Computed values

Compound & Space group & System & Theory & Remark & Result \\
\hline
monoclinic Pb$_{2}$Sn$_{2}$MgCdTe$_{6}$ & C2 & - & revTPSS & doubtful: it includes the strain energy of another functional's geometry & formation energy -0.42 eV/atom \\
orthorhombic NaLi$_{3}$ZrSe$_{2}$S$_{2}$ & Cmm2 & - & r2SCAN0+SOC & - & calculated band gap 4.75 eV \\
monoclinic HfSTe & P2/m & - & r2SCAN+rVV10 & - & energy relative to the R-3m structure -2.14 meV/atom \\
trigonal SnPt$_{2}$SSe$_{5}$ & P3m1 & +3% biaxial strain in (0001), no Poisson relaxation & LDA+SOC & - & density of states within about 0.2 eV of the Fermi level 0.162 states/eV per atom \\
monoclinic C$_{16}$Co$_{3}$CrNO$_{14}$ & P2$_{1}$/m & - & r2SCAN+rVV10 & - & lattice constant a 8.656 Å; lattice constant b 10.51 Å; lattice constant c 11.41 Å; density 2.109 g/cm³; mean distance to the nearest neighbour 1.224 Å; β of the conventional cell 90.31 ° \\
monoclinic Sr$_{2}$VNbO$_{6}$ & C2/m & FM ordering & v2-sregTM & - & density of states within about 0.4 eV of the Fermi level 0.304 states/eV per atom \\
cubic Pd$_{6}$Cu$_{2}$B & Fm-3m & +3% biaxial strain in (001), no Poisson relaxation & r2SCAN+rVV10 & - & density of states within about 0.2 eV of the Fermi level 0.476 states/eV per atom \\
Co3GaVSe8 & R3m & - & DFT-PBEsol & - & volume 18.5 Å³/atom \\
tetragonal PrMo$_{2}$Si$_{2}$C & P4/mmm & (001) in-plane biaxial strain of -0.75% & DFT-r2SCAN & - & density of states within about 0.2 eV of the Fermi level 0.461 states/eV per atom; energy relative to the unstrained cell 2.576 meV/atom; mean in-plane stress, positive in tension -3.381 GPa \\
tetragonal La$_{3}$Au$_{2}$ & I4/mmm & - & DFT-r2SCAN & - & density of states within about 0.2 eV of the Fermi level 0.901 states/eV per atom \\
orthorhombic C$_{3}$Si & Pmma & (001) in-plane biaxial strain of +3% & DFT (LDA) & - & volume 8.3 Å³/atom \\
trigonal KMoOsO$_{6}$ & P312 & - & DFT-r2SCAN & - & formation energy -1.68 eV/atom \\
cubic YbPd$_{2}$ & Fd-3m & - & DFT-r2SCAN & - & density 11.82 g/cm³ \\
trigonal SrPb$_{2}$Te$_{3}$ & P-3m1 & same cell size and shape as SrSn$_{2}$Te$_{3}$ & rVV10+SOC & - & elastic Debye temperature 181.8 K \\
monoclinic C$_{10}$H$_{6}$B$_{2}$F$_{4}$N$_{4}$ & C2/m & - & rVV10 & - & electron effective mass 3.50 m_e \\
ordered HgS0.25Se0.25Te0.5 & P1, no. 1 & - & DFT-r2SCAN & - & energy relative to the I-42m order -3.708 meV/atom \\
orthorhombic C$_{6}$H$_{5}$I$_{2}$N & P2$_{1}$2$_{1}$2$_{1}$ & (010) in-plane biaxial strain of +1% & AK13 & - & calculated smallest direct gap 3.322 eV \\
trigonal Sr$_{3}$ZrTi$_{2}$O$_{9}$ & P-3m1 & same cell size and shape as Ba$_{3}$ZrTi$_{2}$O$_{9}$ & AM05 & - & hole mass (harmonic mean over directions) 1.308 m_e \\
triclinic C$_{6}$H$_{16}$CoN$_{10}$O$_{8}$ & P-1 & (001) in-plane biaxial strain of +2.4% & optPBE-vdW & - & magnetic moment 0.07 μB/atom \\
tetragonal CaPbTe$_{2}$ & P4/mmm & - & optB88-vdW & - & shear modulus (Hill average) 21.54 GPa; Young's modulus (Hill average) 54.41 GPa; elastic constant C11 69.24 GPa; elastic constant C12 37.11 GPa; elastic constant C13 7.47 GPa \\
monoclinic GeIBr$_{2}$ & C2/m & at 2 GPa & DFT (LDA) & - & electron effective mass 0.73 m_e \\
tetragonal CBrN & P4/nmm & - & r2SCAN+SOC & - & calculated smallest direct gap 5.716 eV \\
orthorhombic Y$_{3}$Pd$_{3}$CdPb$_{2}$ & Amm2 & - & DFT-PBEsol & - & volume 21.5 Å³/atom \\
orthorhombic Ag$_{2}$CuF$_{4}$ & Cmce & - & RS-DDH & - & magnetic moment 0.14 μB/atom \\